indium monophosphide, complex of H at an interstitial site and a vacant In site, charge -1, spin 1/2, about Cs symmetry, nucleus: P with 4 In at 2.56 to 2.57 Å, 4.06 Å from the atom with the most spin, mean of 2 alike
functional: HSE06
remark: the isotropic part lacks core polarization
weakest principal phosphorus-31 hyperfine coupling: 17.1 MHz
median-magnitude eigenvalue of A(³¹P): 17.7 MHz
³¹P HFC Azz (principal value of largest magnitude): 65.0 MHz